Q: What does PBEsol give for TaMo$_{4}$ intermetallic in R$\bar{3}$m, #166?
A: The formation energy per atom is -0.10 eV/atom.

Q: What does BLYP give for Pt$_{7}$Ag intermetallic in Fm$\bar{3}$m, #225 (remark: doubtful: it includes the strain energy of another functional's geometry)?
A: The formation energy per atom is 0.07 eV/atom.

Q: What does r²SCAN+SOC give for BaCaTiSe4 in P4/nbm?
A: The formation energy per atom is -1.81 eV/atom.

Task: estimate the r²SCAN+rVV10 result for Ti$_{3}$Nb$_{3}$Ir$_{2}$ intermetallic in R32, #155 (remark: doubtful: it includes the strain energy of another functional's geometry).
Answer: formation energy per atom -0.60 eV/atom